Computed values

isokite (MgCaPO4F), [100]–[010] shear strain: +3.38%; DFT (PBEsol); static permittivity 11
Zn3AuPd2 in P4/mmm; DFT (PBEsol) (remark: without LO-TO splitting); top optical phonon 208 cm-1
Ca2Co3Cu in R-3m; DFT (PBEsol); volume 15 Å³/atom
Co2IrNb in P4/mmm, under biaxial strain of -1.6% in the (110) plane; N12; density of states within about 0.2 eV of the Fermi level 0.854 states/eV per atom; mean Fermi velocity 3.129 10⁵ m/s; Drude plasma energy (mean over directions) 4.817 eV; resistivity times mean free path, ρλ (mean over directions) 9.127 10⁻¹⁶ Ω m²; energy relative to the unstrained cell 11.75 meV/atom; mean in-plane stress, positive in tension -8.723 GPa
MoTi3Si2 in Fmm2, ε = +2% along [010], all other strain components zero; hybrid DFT (HSE06); density of states within about 0.2 eV of the Fermi level 0.587 states/eV per atom; energy relative to the unstrained cell 6.301 meV/atom; uniaxial stress, positive in tension 6.597 GPa
PtAl7 in P-1; PET-OMAD-S (machine-learned potential); lowest optical phonon at the zone centre (negative if imaginary) 75.88 cm⁻¹
Hf2Ge in I4/mcm, under biaxial strain of -3% in the (001) plane; hybrid DFT (HSE06); lowest optical phonon at the zone centre (negative if imaginary) 92.19 cm⁻¹
CrB-type yttrium monosilicide, uniaxial strain ε = +0.8% along [100]; hybrid DFT (HSE06); lowest optical phonon at the zone centre (negative if imaginary) 152.6 cm⁻¹